formula  case  method  remark  result
glassy InGaZnO4  Zn atom (bonded to 4 O; to 5 O without the defect; 2.19 Å from the defect) at an O vacancy holding one H (charge -1; as H on metal; the missing O was bonded to 2 In and 2 Zn; nearest metals Zn at 1.6 Å, Zn at 2.2 Å, In at 2.3 Å, In at 2.6 Å and Zn at 3.1 Å)  LAK on r2SCAN geometries  such values missed their lab check; a learned potential made the glass; it may ionize in a larger cell; metals trap two of the electrons, and in HSE06 such forms are almost never as stable as charge +1; includes a lasting rearrangement of the glass  ⁶⁷Zn quadrupole coupling C_Q (eQV_zz/h) 19.5 MHz
Ir_6 on clean Ti-terminated TiN(111)  most stable three-dimensional or standing geometry  DFT-PBEsol  the slab's magnetism may be an artefact  d_min(Ir-Ir) in the cluster 2.50 Å; min. distance to a surface titanium atom 2.31 Å; net atomic charge summed over the cluster, Bader method -4.64 e; total Hirshfeld spin moment of the cluster 0.0 Bohr magnetons; adhesion energy of the cluster to the support, without cluster relaxation energy (positive = attractive) 25.07 eV
sinoite (Si2N2O)  H_i-N_O associate, charge +1, spin 1/2, about Cs symmetry, nucleus: Si with 1 O at 1.62 Å and 3 N at 1.72 to 1.73 Å, 3.84 Å from the atom with the most spin, mean of 2 alike  DFT-HSE06  the isotropic part lacks core polarization  ²⁹Si a_iso 2.16 MHz; anisotropic part b of the silicon-29 hyperfine interaction (where A∥ = a + 2b) -0.25 MHz
*MoCl4 + *Si → *MoCl3 + *SiCl on Mo(321)  -  harmonic transition-state theory on optB88-vdW//rev-vdW-DF2  the same calculation in rev-vdW-DF2 missed its lab check on barriers; close to its periodic image, so may depend on the cell's size; a reactant or product has no intact minimum  log10 of the forward rate coefficient in s⁻¹ per surface site at 200 °C, for unit coverages of the reactants -2.9; log10 of the forward rate coefficient in s⁻¹ per surface site at 300 °C, for unit coverages of the reactants -0.2; log10 of the forward rate coefficient in s⁻¹ per surface site at 400 °C, for unit coverages of the reactants 1.7